First-principles data

When Li2CuVS3Se (Cm) is calculated with GGA-PBEsol, the mean atomic volume is 24 Å³/atom.